## trigonal Na14Mn2O9 (space group #147)
r²SCAN+U results
stiffness matrix element C11: 102 GPa
stiffness matrix element C12: 33.1 GPa
stiffness matrix element C13: 38.5 GPa
stiffness matrix element C33: 92.9 GPa
stiffness matrix element C44: 34.2 GPa
stiffness matrix element C14: 0.0 GPa

## rhombohedral Ag6MgF8 (space group #148)
r2SCAN results
stiffness matrix element C15: -4.5 GPa

## monoclinic LaZnF5 (space group #15)
r2SCAN results
stiffness matrix element C44: 26.9 GPa
stiffness matrix element C55: 49.6 GPa
stiffness matrix element C66: 13.8 GPa
stiffness matrix element C15: 50.1 GPa
stiffness matrix element C25: -19.4 GPa
stiffness matrix element C35: -16.3 GPa

## K6Si2O7 (space group P21/c)
r2SCAN results
stiffness matrix element C11: 72.3 GPa
stiffness matrix element C12: 32.4 GPa
stiffness matrix element C13: 29.9 GPa
stiffness matrix element C22: 86.7 GPa
stiffness matrix element C23: 34.5 GPa
stiffness matrix element C33: 64.7 GPa